Simulation summary

## Pt-Cu compound PtCu [No. 194]
DFT-PBEsol results
phonon-limited resistivity along the most conductive direction at room temperature: 3.20 μΩ cm
ratio of the largest to the smallest principal resistivity: 2.01
electron momentum relaxation time at room temperature (Drude model): 26.4 fs
plasma frequency (PBEsol): 6.95 eV
line resistivity at 8 nm linewidth and 300 K (square cross-section): 8.0 μΩ cm

## CsCl-type LiAg [Pm-3m]
DFT-PBEsol results
phonon-limited resistivity along the most conductive direction at room temperature: 7.23 μΩ cm
ratio of the largest to the smallest principal resistivity: 1.00
resistivity due to phonon scattering at 77 K, calculated with Ziman's formula: 1.39 μΩ cm
phonon-limited temperature coefficient of resistivity α (300 K): 0.36 % per K
electron momentum relaxation time at room temperature (Drude model): 11.4 fs
plasma frequency (PBEsol): 7.69 eV

## Tl9SbTe3S3 [P1]
r2SCAN+rVV10 results
static k value: 36

## lithium cobalt iron oxide LiCo2FeO4 [No. 121]
DFT (r2SCAN) results
density: 4.57 g cm⁻³
decomposition energy ΔE_d (compound minus competing phases): 44 meV per atom
cohesive energy per atom: 4.90 eV per atom

## Sn2SeS [No. 31]
HSE06 with spin-orbit coupling results
calculated band gap E_g: 1.0 eV

## Na4Al3BS8 [No. 81]
r2SCAN+rVV10 results
density: 2.20 g cm⁻³
cohesive energy per atom: 4.17 eV per atom

## SnClF [Pnma]
hybrid DFT (HSE06) results
calculated band gap E_g: 3.8 eV

## InTeCl [P21/c]
r2SCAN+rVV10 results
total magnetic moment per atom: 0.0 Bohr magnetons per atom

## ScHTeS [No. 36]
HSE06+D3 results
total magnetic moment per atom: 0.0 Bohr magnetons per atom

## radium hafnium sulfide RaHfS3 [No. 62]
r2SCAN+rVV10 results
lowest zone-centre optical mode frequency: 41 cm⁻¹
highest Γ-point phonon frequency including LO–TO splitting: 361 cm⁻¹
average frequency ω_avg of the polar lattice vibrations: 105 cm⁻¹

## calcium yttrium selenide CaYSe4 [No. 99]
optB86b-vdW results
average volume per atom: 23 Å3/atom

## Ti-Ta-Au compound Ti2TaAu [No. 123]
DFT-PBEsol results
electron-phonon-coupling-weighted log-average phonon energy: 13.5 meV
clean-limit London penetration depth: 47 nm
clean-limit coherence length: 233 nm
superconducting gap anisotropy on the Fermi surface: 58 %
λ_ep⟨(ħω)²⟩: 187 meV²

## sodium beryllium iodide Na2BeI4 [No. 4]
DFT (r2SCAN) results
density: 3.71 g cm⁻³
decomposition energy ΔE_d (compound minus competing phases): 39 meV per atom
cohesive energy per atom: 2.66 eV per atom

## TlCl (thallium chloride) [No. 221]
DFT (r2SCAN) results
smallest direct gap of the r2SCAN band structure underlying the model: 2.42 eV
observed: smallest direct gap 3.41 eV (CsCl structure, 4.2 K, X6+ to X6-)

## RbNa3HF3 [Pm-3m]
r2SCAN+rVV10 results
average volume per atom: 16 Å3/atom

## copper tin antimonide Cu5SnSb3 [No. 44]
r2SCAN+rVV10 results
total magnetic moment per atom: 0.0 Bohr magnetons per atom